Q: What does r²SCAN+rVV10 give for RuO4 adsorbed on a full inhibitor layer of pyridine (bound by pyridine → C5H4N* + ½ H2; 4.7 per nm²) on clean (111) surface of copper (1.48 nm² cell) (remark: the inhibitors move aside, over an unknown barrier)?
A: The shortest distance from the molecule's O to the surface's Cu is 1.95 Å, the height of the precursor's Ru above the undisturbed layer's top heavy atom is -1.8 Å and the net Bader charge of the adsorbed molecule is -2.15 e.